When Tl2BiCu3Se4 [P-1] is calculated with HSE06, the calculated bandgap energy is 0.75 eV. In the lab, BaBrF (P4/nmm) shows a density of 4.96 g/cm³ (291 K). We ran r2SCAN+rVV10 on matlockite-type BaBrF [P4/nmm] and found that its D_calc is 5.24 g cm⁻³, its energy relative to competing phases is -70 meV atom⁻¹ and its crystal binding energy relative to isolated atoms is 5.01 eV per atom. When the Pt3Ge/Ir(111) slab strained by −2% and held at 285 °C is calculated with VASP (RPBE), the d-band center is -2.52 eV, the lowest ΔE for place exchange with the second layer is 0.68 eV, the ΔE_ads(CO) is -1.00 eV and the ν(M–CO) of atop CO is 479 1/cm. When YWN3 [Cc] is calculated with r²SCAN, the net magnetization is 0.00 μB per atom. When interstitial H in TiAl3-type Pd3Tl [I4/mmm] is calculated with r²SCAN, the Eb of one added H atom is -0.13 eV, the ΔV_rel(H_i) is 3.5 Å³ and the net spin moment change of the simulation cell after inserting one hydrogen atom is 0.00 Bohr magnetons. We ran HSE06 on ZnBe2N2 [P-3m1] and found that its mean atomic volume is 7.6 Å^3/atom. When SiH3–N(CC(F)(F)F)CC(F)(F)F (T = 200 °C) is calculated with B3LYP-D3(BJ), the ETS(oxide) is 0.76 eV and the reaction energy E_rxn on the oxide substrate is -0.65 eV. We ran HSE06 on Cu3TaTeSe2S [Cm] and found that its calculated Eg^dir is 2.75 eV. When ilmenite sodium bismuthate(V) (gap: HSE06, wavelength: 589, thickness: 500) is calculated with an independent-particle absorption spectrum (r2SCAN, shifted to HSE06's gap), the calculated offset of the absorption edge above Eg is 0.22 eV, the spread in the absorption edge across light polarizations is 0.15 eV, the optical absorption coefficient α at 589 nm is 0.00 per μm, the theoretical maximum solar cell efficiency for a film 500 nm thick is 5.9 %, the refractive index n (λ = 589 nm) is 2.12 and the birefringence at 589 nm is 0.109. When NdMnPO [P4/nmm] is calculated with r²SCAN, the mean atomic volume is 17.5 Å^3/atom. We ran r2SCAN+rVV10 on NaSbCl2F4(110) [P-1] and found that its surface energy is 0.07 J/m^2. We ran the study of a defect (r2SCAN+rVV10, against HSE06's band edges, with one trapped carrier's self-interaction removed) on selenium-site arsenic (As_Se) in RbYSe2 [R-3m] and found that its defect formation energy for a midgap Fermi level, minimized over the allowed atomic chemical potentials is 0.92 eV, its photon energy at the emission maximum is 1.17 eV and its classical carrier capture barrier ΔEb is 0.78 eV. We ran r²SCAN on Ba2Pd2Sn(20-1) [C2/c] and found that its E_vac − EF is 2.69 eV. When KSc2F7 [Cmmm] is calculated with r2SCAN+rVV10, the E_f is -4.10 eV per atom. When CsAu4InS4 [P-42_1c] is calculated with r2SCAN+rVV10, the E_f is -0.46 eV per atom. When Ca4O3(OH)2(0001) [P-3m1] is calculated with r2SCAN+rVV10, the surface energy is 0.28 J/m^2.